First-principles data

Formula & System & Theory & Remark & Result \\
\hline
β-Si$_3$N$_4$(0001) surface terminated with 6.0 NH$_2$ and 6.0 NH per nm² & band of the symmetric Ru-C stretch of C bonded to O and Ru (one mode per cell) at the reacting site after the step Ru(chd)(CO)3 → Ru(chd)(CO)2* + CO (chd = 1,3-cyclohexadiene), supercell cross-section 1.5 nm² & DFT-PBEsol & the product may have lower forms & average length of the stretching bonds 1.874 Å \\
Q³ α-cristobalite SiO$_2$(101) surface (4.9 SiOH nm⁻²) & band of the Hf-O stretch of OH bonded to Hf and Ti (mixed with the Hf-O stretch of O bonded to Hf and Ti; skeletal bend at Ti bonded to three Cl and two O; one mode per cell) at the reacting site after the step Hf-O-H* + TiCl4 → Hf-O-TiCl3* + HCl (earlier: HfCl4 binds at O-H and loses Cl as HCl, then H2O replaces the grafted group's Cl with OH, releasing HCl (three times)), supercell cross-section 1.6 nm² & DFT-PBEsol & the product may have lower forms & average length of the stretching bonds 2.042 Å \\
bare Ru(0001) & band of the W-C stretch of C bonded to O and W (2 modes per cell) at the reacting site before the step W(CO)5* → W(CO)4* + CO* (earlier: W(CO)6 dissociates at its bond to CO), 1.0 nm² cell & rev-vdW-DF2 & - & average length of the stretching bonds 2.059 Å \\
OH-covered monoclinic HfO$_2$(-111) (2.3 terminal OH nm⁻², 2.3 bridging OH nm⁻²) & band of the Mo-O stretch of O bonded to Mo (one mode per cell) at the reacting site before the step O-MoF5* + H2O → O-MoF4(OH)* + HF (earlier: MoF6 binds at O-H and loses F as HF), supercell cross-section 1.3 nm² & r2SCAN+rVV10 & other bonds also changed, which the equation doesn't show & average length of the stretching bonds 1.663 Å; Cartesian force constant of the bonded pair projected onto the bond axis 51.9 eV/Å² \\
amorphous InGaZnO$_4$ slab bearing 6.9 OH per square nanometer of surface & band of the O-H stretch of OH bonded to Ga and Mo (one mode per cell) at the reacting site before the step O-H* + O-MoO2Cl* → (O)2MoO2* + HCl (earlier: MoO2Cl2 binds at O-H and loses Cl as HCl), supercell cross-section 1.2 nm² & rev-vdW-DF2 & one small patch, and a learned potential made the glass & average length of the stretching bonds 0.973 Å \\
otherwise H-covered Si(110) & band of the Si-H stretch of SiH bonded to three Si (2 modes per cell) at the reacting site after the step Ga(CH3)3(g) → Ga(CH3)2* + CH3* (at two bonded surface atoms (bare Si and bare Si)), 1.3 nm² cell & r2SCAN+rVV10 & the product may have lower forms & average length of the stretching bonds 1.498 Å; Cartesian force constant of the bonded pair projected onto the bond axis 15.4 eV/Å² \\
4H-SiC(0001), with one H on each top Si atom & band of the Si-H stretch of SiH bonded to three C (4 modes per cell) at the reacting site after the step Si-H* + Hf(NMe2)4 → Si-Hf(NMe2)3* + HNMe2, 1.0 nm² cell & r2SCAN+rVV10 & the product may have lower forms & average length of the stretching bonds 1.496 Å; Cartesian force constant of the bonded pair projected onto the bond axis 14.9 eV/Å² \\
AlN(10-10) with NH$_2$ and H coadsorbed one per site on all first-layer Al and N atoms respectively & band of the symmetric N-H stretch of hydrogen-bonded NH2 bonded to Al and Hf (one mode per cell) at the reacting site after the step N-H* + N-Hf(NH2)3* → (N)2Hf(NH2)2* + NH3 (earlier: HfCl4 binds at N-H and loses Cl as HCl, then NH3 replaces the grafted group's Cl with NH2, releasing HCl (three times)), supercell cross-section 0.9 nm² & r2SCAN+rVV10 & the product may have lower forms & average length of the stretching bonds 1.025 Å; Cartesian force constant of the bonded pair projected onto the bond axis 36.9 eV/Å²; H···N hydrogen bond distance 2.20 Å \\